## Sr₄RhAg₂ (C2/m)
DFT-HSE06 results
theoretical band gap: 0.00 eV

## Ga2Al4P3As3 (Cm), Sb substituting for P (site 3 of 3), 1 in 6
DFT-HSE06 results
theoretical widest gap near the Fermi level: 1.839 eV
theoretical gap between filled and empty levels: 1.839 eV

## Sc5Ge2Te2 (Cmce), As substituting for Ge, 1 in 8
DFT (LDA) results
density of states within about 0.4 eV of the Fermi level: 0.834 states/eV per atom

## La₂SnI₂ (R3̄m)
r2SCAN+D3(BJ) results
lattice constant a: 4.626 Å
lattice constant c: 32.67 Å

## MnFe₄Ni (Amm2)
PET-OMat-S (machine-learned potential) results
lowest optical phonon at the zone centre (negative if imaginary): 113.0 cm⁻¹

## In₃Al₃GaP₂As₅ (Cm)
DFT-r2SCAN results
formation energy: -0.50 eV per atom

## VFe₈ (I4/mmm)
DFT-PBEsol results
remark: doubtful
volume: 11.0 Å³ per atom

## (110)-oriented CsPSSe₂ surface (Immm), 17.0 Å slab
HISS results
theoretical band gap: 2.94 eV

## Zr₂Ge (P31m), neutral zirconium vacancy defect (v_Zr) (11-fold site), Ge-rich environment, 27 atoms per supercell
r2SCAN+rVV10 results
formation energy: 2.55 eV

## TaAu₂ (Cmmm)
DFT-r2SCAN results
elastic Debye temperature: 246.1 K

## Mo₄CoGaS₈ (F4̄3m)
TASK results
density of states within about 0.4 eV of the Fermi level: 0.304 states/eV per atom
spin polarisation near the Fermi level: -83.20 %
largest spin moment on one atom: 1.104 μB

## MgNb₂Ir₂ (P4/mbm)
rev-vdW-DF2 results
density of states within about 0.4 eV of the Fermi level: 0.625 states/eV per atom

## AlSnS₂ (R3̄m), neutral aluminum-on-tin antisite defect (Al_Sn), 28-atom simulation cell
vdW-DF-C09 results
density of states within about 0.4 eV of the Fermi level: 0.172 states/eV per atom

## Sc₅Sb₄Bi (Immm)
DFT-PBEsol results
bulk modulus: 71 GPa

## FeCo₃Ga₂ (P4/mmm), manganese substituting for iron (Mn_Fe), site fraction 1/4
DFT-r2SCAN results
remark: doubtful
largest spin moment on one atom: 3.446 μB

## Ag₃Ga₂AlS₆ (I4̄)
DFT-r2SCAN results
volume: 21.4 Å³ per atom

## LiLaAg₂P₂, film, in (101̄0) orientation,, ca. 15 Å thick, in the ordered crystal's own setting
mBEEF results
ionization potential: 4.74 eV

## NaAgGa₂Se₄ (I4̄)
MACE-MPA-0 (machine-learned potential) results
remark: doubtful: the cell and its end members may not have kept one structure
energy of mixing from AgGaSe2 and NaGaSe2 in the I-42d structure: 10.61 meV/atom

## Hf4Pd2Ag3Au3 (I4mm)
MACE-MPA-0 (machine-learned potential) results
transverse speed of sound in a polycrystal: 1.587 km/s
elastic Debye temperature: 202.8 K

## VTaCSe₂, bromine substituting for selenium (Br_Se) (next to 3 Ta) in a sheet, 25% Br substitution
GAM results
density of states within about 0.4 eV of the Fermi level: 0.387 states/eV per atom

## Hf₅In (P6̄2m)
DFT-r2SCAN results
lattice constant a: 5.483 Å
lattice constant c: 5.081 Å
density: 12.64 g/cm³
mean distance to the nearest neighbour: 3.118 Å
shortest distance between two atoms: 3.105 Å

## MgZnHg₂SeTe₃ (Pmm2)
HSEsol results
mean electron effective mass: 0.08 electron masses

## L10 MnPd (P4/mmm)
PBEsol+DMFT results
largest lasting moment of a d shell in the paramagnet: 3.973 μB
largest instantaneous moment of a d shell: 4.054 μB

## (100)-oriented Ba₂InO₃Br surface (P4/nmm), 10.6 Å slab
DFT-r2SCAN results
electron affinity: 2.81 eV

## HgSe, neutral selenium vacancy defect (v_Se) in a sheet, 32-atom simulation cell
DFT-HSE06 results
remark: doubtful
electron affinity: 4.05 eV

## Mg₁₁AuZn₂Ga₂ (P1), intermediate defect pair
BEEF-vdW results
density of states within about 0.4 eV of the Fermi level: 0.374 states/eV per atom

## CdI2-type SiS2 (P-3m1)
optB86b-vdW+U results
theoretical widest gap near the Fermi level: 1.383 eV
theoretical gap between filled and empty levels: 1.383 eV

## Sc₅GaN₆ (C2/m), zirconium substituting for scandium (Zr_Sc) (site 2 of 3), site fraction 1/15
DFT-PBEsol results
substitution energy: -0.11 eV

## MnFe₆Ga (P6̄m2), neutral gallium-on-iron antisite defect (Ga_Fe) (site 2 of 2), 24-site supercell, all Δμ = 0 relative to the elemental phases
DFT-r2SCAN results
formation energy: -0.50 eV

## CaFAt, 2D sheet
GAM results
electron affinity: 2.52 eV

## 2H-SnS₂ (P3̄m1), nickel substituting for tin (Ni_Sn), site fraction 1/9
rVV10 results
substitution energy: 0.95 eV

## ScRh2Si (I4/mmm), neutral Sc-on-Rh antisite, 32-atom cell
DFT-PBEsol results
density of states within about 0.4 eV of the Fermi level: 0.399 states/eV per atom